First-principles data

- w-AlN, complex of a substitutional gallium impurity at the aluminum site and an aluminum vacancy, μ_tot(q = +1) = 2 μB, μ_tot(q = 0) = 3 μB: HISS (remark: may be a broken-symmetry spin state; the carrier changes its orbital on the way; such barriers missed their lab check, and real ones can be far lower) hole capture barrier Eb (classical, CCD, initial charge state q = 0) 0.26 eV, activation barrier for capture of a hole at charge 0, Marcus model 0.37 eV
- 4H-SiC (space group P63mc), Si on C's site next to interstitial H, on the quasi-cubic site of C, net spin 0 μB at charge +1 and 1 μB at charge 0, in a metastable form at charge 0: HSE (remark: one charge is never the lowest (negative U); from an extrapolated curve; such barriers missed their lab check, and real ones can be far lower) classical electron capture barrier at charge +1 from the configuration coordinate diagram 0.09 eV
- α-SnO (space group P4/nmm), vacancy of O, net spin 1 μB at charge +1 and 0 μB at charge 0: HISS (remark: one charge is never the lowest (negative U); from an extrapolated curve; such barriers missed their lab check, and real ones can be far lower) classical electron capture barrier at charge +1 from the configuration coordinate diagram 0.01 eV
- rutile O₂Ti, substitutional palladium impurity at the titanium site, μ_tot(q = +1) = 1 μB, μ_tot(q = 0) = 0 μB: HSE (remark: the same atoms are lower as another defect; depends on the cell's size; such barriers missed their lab check, and real ones can be far lower) classical electron capture barrier at charge +1 from the configuration coordinate diagram 1.51 eV
- cubic O₃Y₂, yttrium vacancy, Y site in a shell of 6 O, mean radius 2.28 Å, charge states 0 and -1 with net moments of 1 μB and 0 μB respectively: HSE (remark: one charge is never the lowest (negative U); the host also self-traps holes; from an extrapolated curve; such barriers missed their lab check, and real ones can be far lower) hole capture barrier Eb (classical, CCD, initial charge state q = -1) 0.07 eV
- monoclinic HfO₂ (space group P2₁/c), complex of a substitutional aluminum impurity at the hafnium site and a substitutional aluminum impurity at the hafnium site, μ_tot(q = -1) = 1 μB, μ_tot(q = -2) = 0 μB, q = -1 in a metastable atomic configuration: DD-r²SCAN (remark: one charge is never the lowest (negative U); the host also self-traps holes; from an extrapolated curve; such barriers missed their lab check, and real ones can be far lower) hole capture barrier Eb (classical, CCD, initial charge state q = -2) 0.03 eV, activation barrier for capture of a hole at charge -2, Marcus model 0.01 eV
- wurtzite GaN (space group P63mc), Mn on Ga's site next to S on N's site, net spin 4 μB at charge +1 and 5 μB at charge 0, in a metastable form at charge +1: r²SCAN (remark: the carrier changes its orbital on the way; such barriers missed their lab check, and real ones can be far lower) classical electron capture barrier at charge +1 from the configuration coordinate diagram 0.21 eV, Marcus-theory energy barrier to electron capture, initial charge +1 0.24 eV, activation barrier for capture of a hole at charge 0, Marcus model 0.06 eV
- monoclinic O₂Zr, substitutional carbon impurity at the oxygen site, 3-fold Zr-coordinated O site, mean distance 2.09 Å, total magnetic moment 1 μB for q = +5 and 0 μB for q = +4, metastable configuration for q = +5: HISS (remark: it has rearranged away from the named sites; one charge is never the lowest (negative U); one vibration describes it poorly; the host also self-traps holes; such barriers missed their lab check, and real ones can be far lower) hole capture barrier Eb (classical, CCD, initial charge state q = +4) 0.07 eV, activation barrier for capture of a hole at charge +4, Marcus model 0.00 eV
- cubic In₂O₃, substitutional selenium impurity at the oxygen site, μ_tot(q = +4) = 0 μB, μ_tot(q = +3) = 1 μB: DD-r²SCAN (remark: it has rearranged away from the named sites; one charge is never the lowest (negative U); the host also self-traps holes; such barriers missed their lab check, and real ones can be far lower) hole capture barrier Eb (classical, CCD, initial charge state q = +3) 0.01 eV
- zinc-blende GaAs (space group F-43m), interstitial As, net spin 1 μB at charge 0 and 0 μB at charge -1, in a metastable form at charge 0: HISS (remark: from an extrapolated curve; such barriers missed their lab check, and real ones can be far lower) hole capture barrier Eb (classical, CCD, initial charge state q = -1) 1.28 eV
- hexagonal BN, substitutional aluminum impurity at the boron site, μ_tot(q = -1) = 1 μB, μ_tot(q = -2) = 0 μB: DD-r²SCAN (remark: one charge is never the lowest (negative U); such barriers missed their lab check, and real ones can be far lower) classical electron capture barrier at charge -1 from the configuration coordinate diagram 0.02 eV, Marcus-theory energy barrier to electron capture, initial charge -1 0.02 eV
- alpha-Al₂O₃ (space group R3̄c), nickel interstitial, μ_tot(q = 0) = 0 μB, μ_tot(q = -1) = 1 μB: r²SCAN (remark: one charge is never the lowest (negative U); from an extrapolated curve; such barriers missed their lab check, and real ones can be far lower) classical electron capture barrier at charge 0 from the configuration coordinate diagram 0.36 eV, Marcus-theory energy barrier to electron capture, initial charge 0 0.35 eV
- zinc-blende GaP (space group F4̄3m), phosphorus antisite on the gallium site, μ_tot(q = +2) = 0 μB, μ_tot(q = +1) = 1 μB: r²SCAN (remark: such barriers missed their lab check, and real ones can be far lower) hole capture barrier Eb (classical, CCD, initial charge state q = +1) 0.06 eV, activation barrier for capture of a hole at charge +1, Marcus model 0.12 eV
- low quartz (O₂Si), complex of a silicon vacancy and the hydrogen interstitial, net moment 1 μB in the 0 state and 0 μB in the -1 state, metastable atomic configuration in the 0 and -1 states: r²SCAN (remark: such barriers missed their lab check, and real ones can be far lower) classical electron capture barrier at charge 0 from the configuration coordinate diagram 2.04 eV, Marcus-theory energy barrier to electron capture, initial charge 0 2.00 eV, activation barrier for capture of a hole at charge -1, Marcus model 0.11 eV
- zinc-blende GaSb, gallium antisite on the antimony site, μ_tot(q = -1) = 1 μB, μ_tot(q = -2) = 0 μB: HSE (remark: depends on the cell's size; such barriers missed their lab check, and real ones can be far lower) classical electron capture barrier at charge -1 from the configuration coordinate diagram 0.25 eV
- InGaZnO4 (space group P2/m), N on O's site next to Zn on Ga's site, with its cations ordered, on the O site with 2 Ga + 2 Zn neighbours at a mean 1.99 Å, net spin 2 μB at charge +2 and 1 μB at charge +1, in a metastable form at charge +1: r²SCAN (remark: one charge is never the lowest (negative U); from an extrapolated curve; such barriers missed their lab check, and real ones can be far lower) classical electron capture barrier at charge +2 from the configuration coordinate diagram 0.03 eV, Marcus-theory energy barrier to electron capture, initial charge +2 0.02 eV, activation barrier for capture of a hole at charge +1, Marcus model 0.01 eV